Simulation summary

Mg$_5$RhAg intermetallic [P4/mmm, no. 123] / HISS / average DOS within approximately ±0.4 eV of the Fermi level 0.328 states/eV per atom
MnPdGa$_2$ intermetallic [P4/mmm, no. 123], (110) facet, thickness t = 3.9 Å / DFT (LDA) / average DOS within approximately ±0.2 eV of the Fermi level 0.673 states/eV per atom / spin polarization ratio near the Fermi energy -39.10 % / maximum spin magnetic moment on a single atom 3.188 Bohr magnetons
ZrHfTa$_3$Co intermetallic [I4/mmm, no. 139] / DFT-HSE06 / average DOS within approximately ±0.4 eV of the Fermi level 0.891 states/eV per atom
Mo$_2$WSe$_4$Te$_2$ [Cm, no. 8] / r2SCAN+D3(BJ) / lattice parameter along the a axis 13.58 angstrom / lattice parameter b 3.384 angstrom / lattice parameter c 10.33 angstrom / mass density 7.878 g/cm^3 / mean nearest-neighbour distance 2.568 angstrom / conventional unit cell angle β 122.7 deg
Nb$_5$SiAs$_2$ [C2/c, no. 15], neutral Nb antisite on the As site, supercell size: 32 atoms, reference: pure elements / rev-vdW-DF2 (remark: doubtful: it includes the strain energy of another functional's geometry) / E$_{form}$ 2.4 eV
SnMnSb$_2$O$_8$ [Cmmm, no. 65], (010) facet, thickness t = 3.4 Å / DFT-r2SCAN (remark: not the ground state) / γ$_{surf}$ 0.9 J/m^2
SrIr$_2$GaSn intermetallic [P4/nmm, no. 129], neutral C interstitial defect, supercell size: 30 atoms, reference: pure elements / DFT-HSE06 (remark: doubtful: it includes the strain energy of another functional's geometry) / E$_{form}$ 2.2 eV
trirutile Ta$_2$ZnO$_6$, Cd replacing Ta, 1 in every 8 substituted / GAM / net spin magnetisation per cell 2.91 Bohr magnetons / maximum spin magnetic moment on a single atom 0.335 Bohr magnetons
niobium cobalt silicide (NbCoSi) [Pnma, no. 62] / DFT-r2SCAN / lattice parameter along the a axis 6.214 angstrom / lattice parameter b 3.638 angstrom / lattice parameter c 6.998 angstrom / mass density 7.554 g/cm^3 / mean nearest-neighbour distance 2.389 angstrom / average distance from Nb to its 11 nearest neighbors 2.738 angstrom
thallium gold iodide (TlAuI$_6$) [C2/m, no. 12], (110) facet, thickness t = 12.9 Å / DFT-r2SCAN / VBM depth below vacuum 6.2 eV
Cu$_2$CdSnBi$_2$ intermetallic [P$\bar{4}$m2, no. 115] / DFT-PBEsol / bulk modulus B 71 GPa
In$_{13}$Bi$_3$ intermetallic [Amm2, no. 38] / DFT-HSE06 / average DOS within approximately ±0.4 eV of the Fermi level 0.428 states/eV per atom
RbKSe5 [Cm], (010) surface, 21.0 Å film / HISS / theoretical energy gap 2.0 eV
ordered PtS$_{0.8}$Se$_{1.2}$ [P$\bar{3}$m1, no. 164], neutral Se monovacancy (site 3 of 3), supercell size: 60 atoms, reference: pure elements / rev-vdW-DF2 (remark: doubtful: it includes the strain energy of another functional's geometry) / E$_{form}$ 1.8 eV
MnNiCu$_2$ intermetallic [I$\bar{4}$m2, no. 119], (100) facet, thickness t = 5.4 Å / DFT-PBEsol / maximum spin magnetic moment on a single atom 3.889 Bohr magnetons
MnCuGa intermetallic [P$\bar{6}$m2, no. 187], (11$\bar{2}$0) facet, thickness t = 8.1 Å / HSEsol (remark: doubtful) / work function φ 4.6 eV